Simulation summary

Cd2MgS3, (10-10)-cut slab, film thickness ~10 Å, {211}-oriented with respect to the parent cubic axes; LDA; electron affinity: 4.8 eV
trigonal MnNaRb2H6 (space group #164), (11-20) face, d_slab = 5.9 Å; rev-vdW-DF2; electron affinity: 2.1 eV
tetragonal HgAg2GeTe4 (space group #121), (100) face, d_slab = 12.7 Å; HSE06; electron affinity: 4.7 eV
CaMgSbI (space group R-3m), sheet, 2 layers; r2SCAN+D3(BJ); electron affinity: 3.6 eV
wurtzite CdO, (11-20) face, d_slab = 7.2 Å; HSEsol; electron affinity: 5.1 eV
rhombohedral OsLi2Cl6 (space group #148), two-dimensional crystal, 1L; r2SCAN+SOC; electron affinity: 6.2 eV
monoclinic FrAsSe3 (space group #4), (100) face, d_slab = 14.8 Å; PBEsol; electron affinity: 3.0 eV
monoclinic Cd3O2Cl2 (space group #14), (001) face, d_slab = 11.9 Å; EV93; electron affinity: 3.9 eV
orthorhombic CrMg2SrN4 (space group #31), (110) face, d_slab = 8.8 Å; r²SCAN; electron affinity: 0.9 eV
CaCu4P2 (space group P42/mnm), (001) surface, 3.7 Å film; r²SCAN; electron affinity: 3.5 eV
Sr3SSe2 (space group P-3m1), (11-20) surface, 6.5 Å film; r²SCAN; electron affinity: 2.3 eV
rhombohedral Sn2Pb2MgS5 (space group #160), (11-20) face, d_slab = 4.0 Å; HSE06; electron affinity: 2.8 eV